With r2SCAN, we obtain for Sr₂Ag₃Zn₄Sn in #115 a mean Bader charge (Sr) of 1.41 e, a mean Bader charge (Ag) of -0.68 e, a mean Bader charge (Zn) of -0.10 e and a mean Bader charge (Sn) of -0.38 e. With r2SCAN, we obtain for Mo₂Rh₄Pt₃ in #12 a mean Bader charge (Mo) of 1.02 e, a mean Bader charge (Rh) of -0.11 e and a mean Bader charge (Pt) of -0.53 e. Calculations on Ba₃Ti₂S₇ in #65 with r2SCAN+rVV10 yield a mean Bader charge (Ba) of 1.50 e, a mean Bader charge (Ti) of 1.87 e and a mean Bader charge (S) of -1.18 e. With r2SCAN, we obtain for KGdMo2O8 in P-1 a mean Bader charge (K) of 0.89 e, a mean Bader charge (Gd) of 2.27 e, a mean Bader charge (Mo) of 2.74 e and a mean Bader charge (O) of -1.08 e. With r2SCAN, we obtain for CaZrCu₄Al₂ in #187 a mean Bader charge (Ca) of 1.36 e, a mean Bader charge (Zr) of 1.51 e, a mean Bader charge (Cu) of -1.25 e and a mean Bader charge (Al) of 1.07 e. With r2SCAN+U, we obtain for ZnUSbO₆ in #163 a mean Bader charge (Zn) of 1.40 e, a mean Bader charge (U) of 2.96 e, a mean Bader charge (Sb) of 3.08 e and a mean Bader charge (O) of -1.24 e. With r2SCAN, we obtain for SrLaGaO4 in Cmcm a mean Bader charge (Sr) of 1.58 e, a mean Bader charge (La) of 2.12 e, a mean Bader charge (Ga) of 1.98 e and a mean Bader charge (O) of -1.42 e. With r2SCAN+rVV10, we obtain for Pd₂TiTe₃ in #11 a mean Bader charge (Pd) of -0.35 e, a mean Bader charge (Ti) of 1.48 e and a mean Bader charge (Te) of -0.26 e. Calculations on K2NaGeF8 in P-1 with r2SCAN yield a mean Bader charge (K) of 0.91 e, a mean Bader charge (Na) of 0.92 e, a mean Bader charge (Ge) of 2.79 e and a mean Bader charge (F) of -0.69 e. Calculations on ScPdAgAu in I-4m2 with r2SCAN yield a mean Bader charge (Sc) of 1.66 e, a mean Bader charge (Pd) of -0.55 e, a mean Bader charge (Ag) of -0.27 e and a mean Bader charge (Au) of -0.84 e. With r2SCAN, we obtain for Ca₃Zr₂NbN₆ in #12 a mean Bader charge (Ca) of 1.40 e, a mean Bader charge (Zr) of 2.25 e, a mean Bader charge (Nb) of 2.29 e and a mean Bader charge (N) of -1.83 e. With r2SCAN, we obtain for NiCuBi in #129 a mean Bader charge (Ni) of -0.13 e, a mean Bader charge (Cu) of -0.03 e and a mean Bader charge (Bi) of 0.16 e. Calculations on GdCrBr₆ in #5 with r2SCAN+U+rVV10 yield a mean Bader charge (Gd) of 2.00 e, a mean Bader charge (Cr) of 1.49 e and a mean Bader charge (Br) of -0.58 e. With r2SCAN, we obtain for Mg₂ZrRh₄Sn in #123 a mean Bader charge (Mg) of 1.60 e, a mean Bader charge (Zr) of 1.66 e, a mean Bader charge (Rh) of -1.33 e and a mean Bader charge (Sn) of 0.47 e. With r2SCAN, we obtain for Ni₈GeP₂ in #71 a mean Bader charge (Ni) of 0.07 e, a mean Bader charge (Ge) of 0.19 e and a mean Bader charge (P) of -0.37 e. Calculations on ZrAu₄ in #62 with r2SCAN yield a mean Bader charge (Zr) of 1.88 e and a mean Bader charge (Au) of -0.47 e.